Calculated properties

LAK gives MgHfPt₂As₂ (I-42d) a density of states within about 0.4 eV of the Fermi level of 0.062 states/eV per atom. PBEsol gives Sc4IrCo2 (R-3m) a lowest optical phonon at the zone centre (negative if imaginary) of 120.5 cm⁻¹.